First-principles data

[DFT (PBEsol)] wurtzite AlN doped with 8.33% B on the cation sites, (0001) film at +1% biaxial strain, one quasi-random Al44B4N48 cell, uniform polarization reversal through the layered hexagonal structure: P_s = ΔP/2 along the c axis = 132.8 μC cm⁻²
[BEEF-vdW on rescaled rev-vdW-DF2 geometries] Si/Ti-terminated (0001) face of Ti5Si3 with one carbon atom substituted at a top-layer silicon site (remark: the same calculation in rev-vdW-DF2 missed its lab check on pure metals): substitutional defect formation energy (μ_C from gaseous CH4 minus 2 H2, μ_Si from bulk solid Si) = 1.74 eV, energy change on moving the impurity to this site from an equivalent site 5.1 Å below the surface = -1.35 eV